DFT results

According to r²SCAN, B1 C1 Pd1 Sc1 in #129 has a ratio of the second-greatest to the greatest of the three principal plasma energies of 0.87, a share of sunlight that a flat surface absorbs of 53 %, a transmittance of daylight through a film 10 nm thick of 33 %, a plasmonic quality −ε1/ε2 at 633 nm of 0.00, a reflectance at 633 nm of 40 % and a contrast of the reflectance between polarisations at 633 nm of 22 points.
According to r²SCAN, antiperovskite Sr<sub>3</sub>PbO (110) in #221 has a surface energy of 0.70 J/m².
At the r²SCAN level, L10 NiPt (001) shows a surface energy of 2.37 J/m².
At the ensemble Monte Carlo (on r2SCAN's valleys corrected by HSE06, with an input set by hand) level, In1 S3 Sn1 in #162 (bands: hse06, direction: fastest, kelvin: 300, field: 100, length: 50, deformation: 1.85) (remark: with an input chosen by hand, with the atoms held under strain) shows a mean velocity of electrons over their first 50 nm at 100 kV/cm of 2.25 10⁷ cm/s and an electron mobility along the field by Monte Carlo of 470 cm²/(V s).
According to HSE, Na1 P5 in #62 has a theoretical band gap of 2.05 eV.
According to r2SCAN with the coupling to phonons, Al2 Cu1 Se4 in #82 (spin-orbit: if heavy) has a Sommerfeld coefficient γ in r2SCAN, with any correction for spin-orbit coupling of 29.09 mJ/(mol K²).
At the r²SCAN level, the (312) surface of Zr2Co in I4/mcm shows a surface energy of 1.91 J/m².
At the r2SCAN+DMFT at 600 K, paramagnetic, with an assumed rate for phonons level, Sr5Ti5O13 in P4/m (double counting: following, bands: r2scan, kelvin: 600) (remark: with mostly assumed scattering) shows a resistivity at 600 K by DMFT of 423 μΩ cm and a Seebeck coefficient at 600 K by DMFT of -46.5 μV/K.